[r²SCAN+rVV10] hexachlorobenzene (C6Cl6) (P2_1/c): shear modulus = 7 GPa, Young's modulus E = 17 GPa
[r2SCAN] AgTi3S6 (P-31m): shear modulus = 26 GPa, Young's modulus E = 68 GPa
[r2SCAN] ScAgCs2I6 (I4/m): shear modulus = 5 GPa, Young's modulus E = 15 GPa
[r²SCAN+rVV10] ReNbO6 (P-42_1m): shear modulus = 49 GPa, Young's modulus E = 120 GPa
[r2SCAN] TiAl2Si (I-4m2): shear modulus = 103 GPa, Young's modulus E = 244 GPa
[r2SCAN] Pt5Mn3 (Cmmm): shear modulus = 90 GPa, Young's modulus E = 235 GPa
[r2SCAN] zirconium dioxide (ZrO2) (Pca2_1): shear modulus = 107 GPa, Young's modulus E = 273 GPa; vs lab value: ZrO2 (monoclinic, P21/c): shear modulus 97 GPa (polycrystal, extrapolated to zero porosity); ZrO2 (phase not stated): Young's modulus 200 GPa (structural ceramic)
[r2SCAN] MnPtB (Cmcm): shear modulus = 85 GPa, Young's modulus E = 221 GPa
[r²SCAN+rVV10] Mg6Ca12Sb4As2S9 (C2/m): shear modulus = 36 GPa, Young's modulus E = 88 GPa
[r²SCAN+U] K2Cu4O17S4 (P-42_1c): shear modulus = 22 GPa, Young's modulus E = 53 GPa
[r²SCAN+U] AlScCoO4 (P2/m): shear modulus = 76 GPa, Young's modulus E = 200 GPa
[r2SCAN] Nb8La3O24 (C2/m): shear modulus = 78 GPa, Young's modulus E = 206 GPa